First-principles data

With r²SCAN+rVV10 with HSE06 band edges, we obtain for R3m Sb2TeSe2(0001) on R-3m NaErS2(0001) (remark: 4f levels left out; this method missed its lab check) an Ev(Sb2TeSe2) - Ev(NaErS2) of -0.35 eV.
Calculations on K2AlF6 (P-3m1) with DFT-HSE06 yield a largest magnitude of the magnetisation integrated over one F-centred atomic sphere of 0.19 μ_B.
Calculations on a K substitutional on Ba (K_Ba) in Ruddlesden-Popper Ba2ZrO4 (at the allowed chemical potentials that minimize its formation energy) with r²SCAN with HSE06 band edges yield a defect formation energy with EF halfway between the VBM and CBM of -0.39 eV.
Calculations on LaAuSb2 (P4/nmm) with r²SCAN+rVV10 yield an EFG tensor eigenvalue Vzz for Au of -3.48 ×10²¹ V/m², a ηQ(Au) of 0.00, an unsigned quadrupole coupling constant (QCC) of Au of 46.0 MHz and a highest ν_NQR(Au) of 23.0 MHz.
With r²SCAN+rVV10 with HSE06 band edges, we obtain for an InN(11-20) (P6_3mc)/AlInAs2(001) (P-4m2) [zincblende (100)] junction (remark: this method missed its lab check) an Ev(InN) - Ev(AlInAs2) of -0.85 eV and an Ec(InN) - Ec(AlInAs2) of -1.56 eV.
With r²SCAN with HSE06 band edges, we obtain for Al on Ti's site in PbTi2O6 (C2/m) (in equilibrium with the phases into which the crystal would decompose) a defect formation energy with EF halfway between the VBM and CBM of 1.15 eV.
Calculations on TiAuZnAl (Pmmm) with DFT-r2SCAN yield an EFG tensor eigenvalue Vzz for Au of 14.5 ×10²¹ V/m² and a ηQ(Au) of 0.61.
Calculations on CuAuTeSe3 (P2_1/m) with DFT-r2SCAN yield an EFG tensor eigenvalue Vzz for Au of 22.9 ×10²¹ V/m² and a ηQ(Au) of 0.11.